## wurtzite GaN alloyed with Zn and Sn at 4.17% and 4.17% of the cation sites, respectively, cell and ions relaxed to zero stress, single Ga₄₄Zn₂Sn₂N₄₈ SQS cell
DFT-LDA results
remark: not checked against measurements
static permittivity perpendicular to c (at fixed strain): 10.01
static permittivity along c (at fixed strain): 11.07

## cubic Al in Fm-3m, cubic, under uniaxial compression along [100], all other stress components relaxed
r2SCAN meta-GGA results
strain energy (at 0.8% compressive strain): 0.3 meV/atom
strain energy (at 2% compressive strain): 2.0 meV/atom
strain energy (at 4% compressive strain): 8.5 meV/atom
strain energy (at 6% compressive strain): 19.3 meV/atom
strain energy (at 8% compressive strain): 33.8 meV/atom
strain energy (at 10% compressive strain): 51.9 meV/atom

## m-HfO₂, Ta interstitial defect
DD-RSH-CAM results
distance from the Ta atom to its nearest neighbour, O (charge -1): 2.08 Å

## TiSi₂(001) (Strukturbericht C54, clean surface), surface Si atom (bonded to Si and 4 Ti, and to C of the adsorbate; level with the adsorbate-free surface's top heavy atom) beside reacted hexafluorobutadiene (split into C4F3 (on Si and Ti) and 3 × F (on Ti)), surface coverage 0.64 nm⁻²
r2SCAN+rVV10 results
remark: the thin slab distorts; the surface is metastable, as it has a lower form; other products may be lower
bond length Si-Si: 2.58 Å
shortest bond length Si-Ti: 2.62 Å
longest bond length Si-Ti: 2.88 Å
bond length Si-C (to the adsorbate): 1.90 Å

## Al(C2H5)2Cp adsorbed on Al/Rh-terminated RhAl(110)
r2SCAN+rVV10//rev-vdW-DF2 results
remark: the same calculation in rev-vdW-DF2 missed its lab check on binding energies
harmonic free energy of adsorption at 10 Pa (200 °C): -1.40 eV
harmonic free energy of adsorption at 10 Pa (300 °C): -1.06 eV
harmonic free energy of adsorption at 10 Pa (400 °C): -0.72 eV

## an O vacancy near the interface of orthorhombic Hf0.5Zr0.5O2(100) on amorphous SiO2, 3.0 Å into the amorphous SiO2 from interface 1, at a site bonded to 2 Si
r2SCAN meta-GGA results
remark: one site in one model; the same calculation in HSE06 missed its lab check
transition level above valence band of orthorhombic Hf0.5Zr0.5O2 (+2/0): 1.55 eV

## Al₂O₃ (amorphous, 7.2 surface OH per nm²), C atom (bonded to 3 H and C; one of 2 alike) of intact adsorbed HNEt2, surface coverage 0.90 nm⁻²
r2SCAN ΔSCF on r2SCAN+rVV10 geometries results
remark: not checked against measurements; one small patch, and a learned potential made the glass; the surface is metastable, as it has a lower form
core-level C 1s binding-energy shift (relative to C bonded to 3 H and C in gaseous HNEt2): -0.17 eV
initial-state part of the C 1s shift (relative to C bonded to 3 H and C in gaseous HNEt2): 0.70 eV
final-state (screening) part of the C 1s shift (relative to C bonded to 3 H and C in gaseous HNEt2): -0.87 eV

## sandwich of non-crystalline HfO₂ between TiN(001) slabs (oxygen content raised by 5.2 atoms per nm²), O atom (bonded to 5 Ti at 2.05 to 2.23 Å; 0.1 Å from the defect's centre; in the electrode's outer plane) at an N vacancy (in the electrode's outer plane) in a stack
r2SCAN ΔSCF results
remark: atoms' shifts narrowly missed their lab check; one small model of the interface; the stack has a lower, rebuilt form; atoms move off their sites; the shift's zero is unsure by a few tenths of an eV
core-level O 1s binding-energy shift (relative to the mean line 3 to 5.5 Å from the metal in the amorphous HfO2 without the defect): 0.77 eV